When LiMnRhO4 in P4122 is calculated with r²SCAN+U, the computed minimum vertical gap between the valence and conduction bands is 1.28 eV.
We ran r²SCAN+U on orthorhombic Fe₈Mn₃O₁₆ in Ama2 and found that its computed minimum vertical gap between the valence and conduction bands is 0.65 eV.
We ran HSE06 on trigonal Si₂O₃I₂ in P321 and found that its computed minimum vertical gap between the valence and conduction bands is 5.15 eV.
We ran r²SCAN+rVV10 on monoclinic WZr₂Se₇ in P2₁/m and found that its computed minimum vertical gap between the valence and conduction bands is 0.26 eV.